Calculated properties

AgMo₆Te₆ (C2/m, no. 12) by r²SCAN+DMFT at 600 K with a fixed double counting -> spectral weight on magnetic ions normalised to the total at the poorer edge of the DMFT energy gap, assigned 0 if there is no gap or a broad band sets it 0.00 %
KTi(CN₂)₂ (R3̄m, no. 166), double counting: fixed, bands: r2scan, kelvin: 600 by r²SCAN+DMFT at 600 K with a fixed double counting -> spectral weight on magnetic ions normalised to the total at the poorer edge of the DMFT energy gap, assigned 0 if there is no gap or a broad band sets it 90 %
CoMnN₂ (I4̄2d, no. 122), j: 1.05, double counting: following, bands: r2scan, kelvin: 600 by r²SCAN+DMFT at 600 K with J = 1.05 eV -> spectral weight on magnetic ions normalised to the total at the poorer edge of the DMFT energy gap, assigned 0 if there is no gap or a broad band sets it 0.00 %
Sc₄CoPd₃Sb₄ (P4̄3m, no. 215), double counting: fixed, bands: pbesol, kelvin: 600 by PBEsol+DMFT at 600 K with a fixed double counting -> spectral weight on magnetic ions normalised to the total at the poorer edge of the DMFT energy gap, assigned 0 if there is no gap or a broad band sets it 0.00 %